1T-titanium disulphide (space group P-3m1)
functional: r2SCAN+rVV10
E_exf per unit area: 21.3 meV/Å^2
non-dispersion part of the exfoliation energy: 5 meV/Å^2

hexagonal La3MnAlS7 (11-20) surface (space group P6_3)
functional: r²SCAN
surface energy per unit area: 0.77 J m⁻²